Cr substituting for V in VMoO5 (P4/n) (1 in 4) was studied in r2SCAN+rVV10, where its net spin moment of the cell equals 5 μB.
Within DFT-r2SCAN, the point defect Fe_{Bi}[0] in Bi₂FeAlO₆ (R3̄) (40-site supercell) (remark: not the ground state) is found to have a net spin moment of the cell of 25 μB and a largest spin moment on one atom of 4.046 μB.
Within HISS, the point defect Cu_{Ag} in AgBiF₅ (C2/c) (1/4 substitution) is found to have a net spin moment of the cell of 0.000 μB and a largest spin moment on one atom of 0.842 μB.
The point defect Sr_{Cs} (5-fold site) in Cs₃MnO₃ (P1) (1/12 substitution) was studied in optPBE-vdW, where its net spin moment of the cell equals 1 μB and its largest spin moment on one atom equals 3.319 μB.
The point defect Mo_{Nb} in RbB₂NbO₆ (Pmn2₁) (1/4 substitution) was studied in PBEsol+SOC, where its net spin moment of the cell equals 0.997 μB, its largest spin moment on one atom equals 0.792 μB and its largest orbital moment on one atom, in size equals 0.058 μB.
The point defect Fe_{Sn} in ordered Sn₀.₂₅Ge₀.₂₅Si₀.₅O₂ (P2) (1/4 substitution) was studied in DFT-PBEsol, where its net spin moment of the cell equals 4 μB and its largest spin moment on one atom equals 2.981 μB.
The point defect Cd_{Pb} (6-fold site) in trilead tetraoxide (P4₂/mbc) (1/12 substitution) was studied in WC (remark: doubtful), where its net spin moment of the cell equals 0.452 μB and its largest spin moment on one atom equals 0.044 μB.
The point defect Au_{Sn} in α-PbO2-type tin(IV) oxide (Pbcn) (25% Au substitution) was studied in SCAN+rVV10, where its net spin moment of the cell equals 1 μB and its largest spin moment on one atom equals 0.405 μB.
A neutral H vacancy (2-fold site) in Sr2H3B5O11 (C2) (42-atom cell) was studied in r2SCAN+D3(BJ), where its net spin moment of the cell equals 1 μB and its largest spin moment on one atom equals 0.691 μB.
Within vdW-DF2, the point defect Ge_{Tl}[0] in Tl₂MnGeCl₆ (R3̄) (30-site supercell) (remark: not the ground state) is found to have a net spin moment of the cell of 13.99 μB and a largest spin moment on one atom of 4.358 μB.
Within DFT-PBEsol, the point defect V_{Li}[0] in LiH₂AsOF₆ (Imma) (44-site supercell) is found to have a net spin moment of the cell of 1 μB.
Within DFT-PBEsol, a neutral Se-on-Ag antisite (site 1 of 2) in Ag3TaSe2Te2 (Cmm2) (32-atom cell) is found to have a net spin moment of the cell of 0.974 μB and a largest spin moment on one atom of 0.156 μB.
The point defect Lu_{Sr}[0] in Sr₂LuBiO₆ (C2/m) (30-site supercell) was studied in DFT-r2SCAN, where its net spin moment of the cell equals 1 μB and its largest spin moment on one atom equals 0.150 μB.
The point defect Rh_{Mo} in 2H-molybdenum(IV) selenide (1/8 substitution) was studied in DFT-r2SCAN, where its net spin moment of the cell equals 3 μB and its largest spin moment on one atom equals 0.839 μB.
The point defect V_{K}[0] (9-fold site) in K₆CdTe₄ (P6₃mc) (44-site supercell) was studied in SOGGA (remark: doubtful), where its net spin moment of the cell equals 0.491 μB and its largest spin moment on one atom equals 0.036 μB.
Within mTASK, Sb substituting for Sn in ZrSnS2Se2 (P-3m1) (1 in 4) (remark: doubtful: the moment doesn't fit the electron count, so bands are partly filled on this k-mesh) is found to have a net spin moment of the cell of 0.556 μB and a largest spin moment on one atom of 0.101 μB.
Within r2SCAN+D3(BJ)-ATM, the point defect Te_{I} (site 1 of 3) in CsBe₂I₅ (C2) (1/20 substitution) is found to have a net spin moment of the cell of 1 μB and a largest spin moment on one atom of 0.364 μB.
The point defect Cr_{Cu} in stannite-type Cu₂CdSnTe₄ (1/8 substitution) was studied in DFT-r2SCAN (remark: doubtful: the moment doesn't fit the electron count, so bands are partly filled on this k-mesh), where its net spin moment of the cell equals 4.695 μB and its largest spin moment on one atom equals 3.625 μB.
Within r2SCAN+rVV10, a neutral Y vacancy in YTaN2O (Pmc21) (40-atom cell) is found to have a net spin moment of the cell of 3 μB and a largest spin moment on one atom of 0.610 μB.
Within r2SCAN+rVV10, the point defect Ru_{Al} in aluminium nitride (1/36 substitution) is found to have a net spin moment of the cell of 1 μB and a largest spin moment on one atom of 0.556 μB.
Sb substituting for Cd (site 3 of 3) in MgCd6Te7 (Cm) (1 in 12) was studied in vdW-DF2, where its net spin moment of the cell equals 1 μB and its largest spin moment on one atom equals 0.254 μB.
Within DFT (LDA), the point defect Nb_{Hf} in barium hafnium sulfide (Cmmm) (1/6 substitution) (remark: doubtful) is found to have a net spin moment of the cell of 0.482 μB and a largest spin moment on one atom of 0.257 μB.
Within DFT-r2SCAN, a neutral In vacancy (site 1 of 8) in In8P7Sb (R3m) (48-atom cell) (remark: doubtful: the moment doesn't fit the electron count, so bands are partly filled on this k-mesh) is found to have a net spin moment of the cell of 2.111 μB and a largest spin moment on one atom of 0.464 μB.
The point defect Sn_{Ga} (site 2 of 8) in ordered GaSe₀.₆₂₅S₀.₃₇₅ (P3m1) (1/24 substitution) was studied in r2SCAN+D3(BJ) (remark: doubtful), where its net spin moment of the cell equals 0.250 μB and its largest spin moment on one atom equals 0.043 μB.